LAK ΔSCF on r2SCAN geometries predicts that a Zn atom (neighbours O at 1.98, 2.04 and 2.09 Å; H at 1.68 Å; nearest metal Zn at 2.98 Å; 1.6 Å from the defect) at an O vacancy holding one H (charge +1; as H on metal; the missing O was bonded to 2 Ga and 2 Zn; nearest metals Zn at 1.6 Å, Zn at 1.9 Å, Ga at 3.1 Å, Zn at 3.1 Å and Ga at 3.2 Å) in amorphous Ga-Zn oxide (Ga:Zn = 1:1) (remark: not checked against measurements; a learned potential made the glass; includes a lasting rearrangement of the glass; without the cell's charged background, about 0.2 eV higher per unit of positive charge) has a core-level Zn 2p binding-energy shift (relative to its element's mean in the defect-free film) of 0.28 eV.
r2SCAN predicts that a Ga atom (bonded to 4 O at 1.80 to 1.87 Å) (the highest in coupling of 4 such) in amorphous In-Ga-Zn oxide (In:Ga:Zn = 1:3:6) (defect-free, quenched sample 3) (remark: such values missed their lab check; a learned potential made the glass) has a quadrupole coupling C_Q of ⁷¹Ga of 19.4 MHz and a field-gradient asymmetry η of 0.16.